First-principles data

With r2SCAN, we obtain for Sr4CdO5 (space group R-3m) a density of 5.56 g/cm³, an energy above competing phases of 15 meV/atom and a cohesive energy of 4.87 eV/atom.